First-principles data

YAgSb2 (P4/nmm), (113) surface / DFT-r2SCAN / work function φ 4.21 eV
CdAu2Zr (No. 225), (331)-oriented surface / DFT-r2SCAN / work function φ 4.37 eV
PbIn6Pt2Ce (No. 139), (103)-oriented surface / RPBE / work function φ 3.34 eV
Hf5Ti3N (P63/mcm), (10-10) surface / DFT-r2SCAN / work function φ 3.00 eV
GaRhSc2 (No. 123), (103)-oriented surface / r²SCAN+rVV10 / work function φ 3.79 eV
Cu2Sc5 (No. 15), (30-1)-oriented surface / DFT-r2SCAN / work function φ 3.16 eV
Ga7Pt4Y3 (No. 12), (001)-oriented surface / r²SCAN+rVV10 / work function φ 4.21 eV
Al7Ca2 (No. 166), (01-18)-oriented surface / DFT-r2SCAN / work function φ 3.54 eV
RhFe12 (No. 148), (10-10)-oriented surface / DFT-r2SCAN / work function φ 4.33 eV
NiLaGeH (No. 129), (102)-oriented surface, nonmagnetic calculation / DFT-r2SCAN / work function φ 3.51 eV
AlNi2Lu2 (No. 71), (011)-oriented surface, nonmagnetic calculation / DFT-r2SCAN / work function φ 3.19 eV
Al7Ti3 (No. 12), (11-2)-oriented surface / DFT-r2SCAN / work function φ 4.38 eV